## amorphous Al2O3 surface at a coverage of 7.2 OH per nm², surface O atom (bonded to 2 Al; accepting an H bond from N; 2.4 Å below the adsorbate-free surface's top heavy atom) beside reacted Mo(NtBu)2(NMe2)2 (turned into C12H31MoN4 (with H from the slab, on O)), adsorption density 0.45 nm⁻²
r2SCAN ΔSCF on r2SCAN+rVV10 geometries results
remark: its lab check passed, but had no case like this; one small patch, and a learned potential made the glass; the surface is metastable, as it has a lower form; other products may be lower
O 1s BE (vs. E_vac of the adsorbate-free surface, one-point calibration to experiment): 535.35 eV
EB(O 1s) − EB(substrate O 1s): -0.68 eV
O 1s BE shift from the substrate line (initial-state part only): -0.46 eV
final-state contribution to the O 1s core-level shift relative to the substrate peak: -0.22 eV

## beta-Ga2O3 (C2/m, no. 12), magnesium-fluorine pair (MgGa–FO), charge +1, spin 1/2, on the O site with 3 Ga at a mean 1.91 Å and the Ga site with 6 O at a mean 2.00 Å, about C1 symmetry, nucleus: Ga with 6 O at 1.93 to 2.11 Å, 2.11 Å from the atom with the most spin
hybrid DFT (HSE06) results
remark: the isotropic part lacks core polarization
isotropic hf interaction constant a of ⁶⁹Ga: -38.6 MHz
axial hyperfine coupling constant b of ⁶⁹Ga (with A∥ = a + 2b): -0.36 MHz

## reaction TiBr4* → TiBr3* + Br* on Al-terminated γ-TiAl(110) precovered with 17.5 Al per nm², slab cell with a surface area of 1.37 nm²
r2SCAN+rVV10//rev-vdW-DF2 results
remark: the same calculation in rev-vdW-DF2 missed its lab check on clean surfaces' barriers; the energy of spin polarization is rev-vdW-DF2's; the slab's lower magnetic state isn't used
Ea from the adsorbed reactant: 0.19 eV
ETS relative to the gas-phase reactant: -1.74 eV
ETS(covered) − ETS(clean), both relative to the gas phase: 0.38 eV

## Ga-Zn-O in the amorphous phase (Ga:Zn at. ratio 1:2), O atom (bonded to 2 Ga and 1 Zn; 3.33 Å from the defect) at an O vacancy holding one H (charge -1; as H on metal; the missing O was bonded to 4 Zn; nearest metals Zn at 1.8 Å, Zn at 1.8 Å, Zn at 2.0 Å, Zn at 2.2 Å and Ga at 3.1 Å)
LAK on r2SCAN geometries results
remark: such values missed their lab check; a learned potential made the glass; it may ionize in a larger cell; metals trap two of the electrons, and in HSE06 such forms are almost never as stable as charge +1
oxygen-17 quadrupolar coupling C_Q: 4.82 MHz

## HfO2 in the tetragonal P42/nmc structure with Tm replacing 6.25% of the cations, charge-balanced by vacancies on 1.56% of the O sites, stress-free, Hf30Tm2O63 SQS supercell, one configuration
r2SCAN+rVV10 results
remark: not checked against measurements
BH: 205 GPa
G_VRH: 66 GPa

## GaN(10-10) with all outermost Ga and N atoms singly capped by F and H respectively, etch step *GaF + *NH + HF(g) → *GaF-F + *NH-H (HF splitting its H-F bond over GaF and NH), A_cell = 0.99 nm²
r2SCAN+rVV10 results
remark: not checked against measurements
reaction barrier measured from the adsorbed initial state: 1.69 eV
ΔETS vs. isolated reactants: 1.06 eV
reverse activation barrier: 0.35 eV

## dissociation of adsorbed SiCl4 into adsorbed SiCl3 and Cl on Mo(111)
harmonic transition-state theory on rev-vdW-DF2 results
remark: this method missed its lab check on barriers; it probably has a faster way to split; no saddle, as the path falls straight to the products; a reactant or product has no intact minimum; further bonds break past the saddle
common logarithm of the rate constant of the back reaction in s⁻¹ per site, at 300 °C and unit coverages: -12.0

## (0001) face of hexagonal-phase La2O3 after hydroxylation, with OH at an areal density of 10.0 nm⁻², C atom (in C12H29N3Ta; bonded to 2 H, N and C; 4.0 Å above the adsorbate-free surface's top heavy atom) of the adsorbed product of the step O-H* + Ta(NtBu)(NEt2)3 → O-Ta(NtBu)(NEt2)2* + HNEt2, adsorption density 0.83 nm⁻²
r2SCAN ΔSCF on r2SCAN+rVV10 geometries results
remark: its lab check passed, but had no case like this; one of several forms of this termination; the surface is metastable, as it has a lower form; the product may have lower forms; a little less sure, as it converged slowly
C 1s BE (vs. E_vac of the adsorbate-free surface, one-point calibration to experiment): 289.10 eV

## ML NbOI2 (NbOI2 structure), +4% biaxial, metal displacements within the cell antiparallel, at the polar phase's lattice parameters
DFT (r2SCAN) results
remark: not checked against measurements
energy relative to the polar phase: 18.71 meV per 8-atom cell

## 4H-SiC (P63mc), Be on Si's site next to Ga on Si's site, 4H polytype, charge -1, on the Si site with 4 C at 1.89 to 1.90 Å, atom: Be with 4 C at 1.82 to 2.20 Å, part of the defect
PBEsol ΔSCF on r2SCAN geometries results
remark: such values missed their lab check, which had only other elements; the ground state's spin is unsure
Be 1s XPS chemical shift vs. Be on the Si site (q = -2): 0.74 eV

## InP (F-43m) with Sb on 3.12% of the P sites (6.1×10²⁰ cm⁻³), periodic array of neutral dopants, at the undoped r2SCAN+rVV10 lattice, no spin-orbit coupling
DFT (r2SCAN) results
remark: not checked against measurements
doped-to-undoped conduction band velocity ratio at the filling level for one electron per dopant, corrected for supercell band folding: 1.01
unfolded conduction-band spectral weight at the Fermi level expected for one electron per dopant: 97 %
relative Sb weight in conduction-band states at the one-electron-per-dopant filling level: 0.9 %
contribution of the replaced host atom to the conduction band before doping, at the Fermi level for one electron per dopant: 1.2 %

## wurtzite ZnO (P63mc), K on Zn's site, charge 0, spin 1/2, about Cs symmetry, nucleus: Zn with 4 O at 1.95 to 1.98 Å, 3.32 Å from the atom with the most spin
PBEsol on HSE06 geometries results
remark: another electronic state than HSE06's; the isotropic part lacks core polarization
isotropic hyperfine coupling constant of ⁶⁷Zn: -3.52 MHz
axial hyperfine parameter b(⁶⁷Zn) (where A∥ = a + 2b): 0.45 MHz

## one K atom on a free-standing 1H-MoSe2 sheet missing one complete MoSe_6 trigonal prism
rev-vdW-DF2 on r2SCAN+rVV10 geometries results
remark: the same calculation in r2SCAN+rVV10 missed its lab check; the empty opening is metastable
−ΔE_ads at the most stable site, relative to the free atom: 3.38 eV
transition-state energy for penetration relative to the free atom: -2.54 eV
ΔE at the most stable site, relative to an adatom on the defect-free sheet: -2.11 eV
energy relative to an adatom on the pristine sheet at the transition state for passing through: -1.27 eV

## hexagonal GeO2, phosphorus-aluminum pair (PGe–AlGe), charge 0, C1 symmetry, atom: the defect's Al, with 4 O as neighbours
DFT (r2SCAN) results
largest eigenvalue of the on-site force-constant matrix (all other atoms held fixed): 33.7 eV/Å²
self-force constant along the middle principal axis with the rest of the lattice frozen: 29.4 eV/Å²
smallest eigenvalue of the on-site force-constant matrix with all other atoms held fixed: 21.4 eV/Å²

## a Si dangling bond (backed by two Si and one O) near the interface of HfSiO4 on Si(001), 0.7 Å into the Si from interface 1, the upper (001) face of Si against HfSiO4, total charge 0, reaction: Si-H + HF → Si-F + H2
r2SCAN+rVV10 results
remark: one path at one site in one model; not checked against measurements
initial-state energy relative to the isolated neutral passivated site and gas-phase HF: -0.19 eV
transition state (TS) energy with the non-interacting neutral passivated defect and HF gas molecule as the reference: 0.27 eV
final-state energy EFS measured from the neutral passivated site and gas-phase HF at infinite separation: -1.17 eV
reaction energy ΔEr with non-interacting reactants and non-interacting products: -1.32 eV

## H interstitial in amorphous In-Sb-O (In:Sb = 5:1), mean over sites, EF = Ec, versus ½H2
HSE06 (relaxed in HSE06) results
remark: a learned potential made the glass; not checked against measurements
formation energy of the defect in the +1 charge state: -1.17 eV
formation energy E_form at net charge -1, using only hydride-type structures at net charge -1: 1.63 eV

## diamond cubic Si (Fd-3m), N on Si's site next to Se on Si's site, in its lowest form at each charge
hybrid DFT (HSE06) results
hydrostatic strain-induced shift in formation energy for charge state q = 0 at ΔV/V = -1.5%: -173 meV
hydrostatic strain-induced shift in formation energy for charge state q = 0 at ΔV/V = +1.5%: 162 meV
strain-induced shift in formation energy for the lowest-energy defect orientation, uniaxial stress along [110], -1% strain, q = 0: -146 meV
strain-induced shift in formation energy for the lowest-energy defect orientation, uniaxial stress along [110], +1% strain, q = 0: -7 meV

## InSb-I, iodine incorporated on the antimony sublattice (ISb), dopant-favourable growth limit, (Δμ_I, Δμ_Sb) = (-1.06, -0.41) eV with respect to the elements
r2SCAN+rVV10 with HSE06 band edges results
remark: an unsure finite-size correction; not checked against measurements
defect formation energy ΔHD,q (q = +2, EF = EV): 0.37 eV
formation energy with the Fermi level at midgap: 0.73 eV

## α-cristobalite SiO2(101) with 4.9 single silanols per nm², band of the O-H stretch of OH bonded to Si (one mode per cell) at the reacting site after the step O-H* + SiMe3(OEt) → O-SiMe2(OEt)* + CH4, 1.6 nm² cell
r2SCAN+rVV10 results
remark: such values missed their lab check in r2SCAN+rVV10; the product may have lower forms
ω_harm: 3792 cm-1
Morse-corrected vibrational frequency: 3604 cm-1
harmonic frequency with H replaced by D: 2762 cm-1

## Au on Mo's site in amorphous Mo2C, mean over sites
DFT (r2SCAN) results
remark: not checked against measurements; a learned potential made the glass; some hops end in hardly any well; sites were chosen for an easy hop of the host's atom
Em into a neighbouring V_Mo: 0.26 eV

## Si44O66 model of amorphous SiOₓ with x = 1.5, reaction Si-O + NH3 → Si-NH2 + H-O of one molecule with one Si-O bond, representative scissile bond of 1.61 Å, attacked Si center 4-fold coordinated by O, departing O 2-fold by Si with a bond angle of 165°
PBE0-D3(BJ) on r2SCAN+rVV10 geometries results
remark: barely checked against measurements; the glass is a bond-switching model; other bonds change too; probably about 0.2 eV too low, to judge by coupled cluster on molecules; includes the molecule's move from another atom, where it may react more easily
energy barrier relative to the most stable pre-reaction complex at the bond: 2.58 eV

## amorphous oxide with a metal composition of In:Ga:Zn = 2:1:2, Ga atom (bonded to 4 O; 3.60 Å from the defect) at interstitial H (charge -1; as a hydroxyl; nearest metals Zn at 2.3 Å, Zn at 2.4 Å, In at 2.4 Å, Zn at 2.5 Å and Ga at 3.3 Å)
HSE06 on r2SCAN geometries results
remark: such values missed their lab check; a learned potential made the glass; it may ionize in a larger cell; metals trap two of the electrons, and in HSE06 such forms are almost never as stable as charge +1; the sign means little, as η is near 1
⁷¹Ga QCC (C_Q): -8.6 MHz

## In-Zn-O in the amorphous phase (In:Zn at. ratio 1:2), O atom (neighbours Zn at 2.01 Å (which has 4 O), Zn at 2.04 Å (5 O), In at 2.16 Å (6 O), In at 2.17 Å (5 O)), no defects, quench #6, broadening = 1 eV, energy calibrated to expt. ZnO peak
LAK with a full core hole on r2SCAN geometries results
remark: such values missed their lab check; a learned potential made the glass
photon energy at which the O K-edge absorption cross section first reaches 0.25 Mb: 531.78 eV
O K-edge XAS centroid (528–548 eV): 538.41 eV
photon energy of the 1st of 2 absorption maxima at the oxygen K edge: 533.7 eV
energy of the 2nd of 2 maxima in the oxygen K-edge X-ray absorption spectrum: 537.4 eV

## gas-phase ligand exchange PtH2(CH3)Cp + AlH3 → PtH3Cp + AlH2(CH3)
ωB97M-V//ωB97X-D3(BJ) results
remark: not checked against measurements; one step's saddle wasn't found in DFT
TS enthalpy at 298 K relative to separated reactants (singlet pathway, step 1 of 2): 30.8 kJ/mol